{"formula": "RhLaBa2O6", "sg": "No. 225", "xc": "DFT-PBEsol", "elastic constant C44 [GPa]": 23.84, "largest spin moment on one atom [μB]": 0.988, "Poisson's ratio (Hill average)": 0.350, "longitudinal speed of sound in a polycrystal [km/s]": 5.426, "transverse speed of sound in a polycrystal [km/s]": 2.603, "elastic Debye temperature [K]": 350.9}
{"formula": "(100)-oriented Ga3RhLa surface", "sg": "No. 107", "case": "d_slab = 8.6 Å", "xc": "SCAN+rVV10", "density of states within about 0.2 eV of the Fermi level [states/eV per atom]": 0.559}
{"formula": "Hg2Ge2P3As", "sg": "C2", "xc": "hybrid DFT (HSE06)", "hole mass (harmonic mean over directions) [m_e]": 0.098}
{"formula": "TaNbC", "sg": "P3m1", "xc": "SevenNet-0 (machine-learned potential)", "volume [Å³/atom]": 14.2}